First-principles data

crystal & symmetry & case & theory & remark & axial ¹⁸¹Ta hyperfine coupling b (A∥ = a + 2b) [MHz] \\
\hline
monoclinic zirconia & P2_1/c & complex of a Sc dopant on a Zr site and a Ta dopant on a Zr site, charge -1, spin 1/2, about C1 symmetry, nucleus: Ta with 7 O at 2.02 to 2.24 Å, part of the defect and with the most spin & PBEsol on HSE06 geometries & transition-metal guests' couplings missed their lab check; the orbital term is left out, and may be large; the isotropic part lacks core polarization & 47.6 \\
m-hafnium oxide & - & complex of a Ba dopant on a Hf site and a Ta dopant on a Hf site, charge -2, spin 1/2, about C1 symmetry, nucleus: Ta with 7 O at 1.94 to 2.35 Å, part of the defect and with the most spin & PBEsol on HSE06 geometries & transition-metal guests' couplings missed their lab check; the orbital term is left out, and may be large; the isotropic part lacks core polarization & -60.9 \\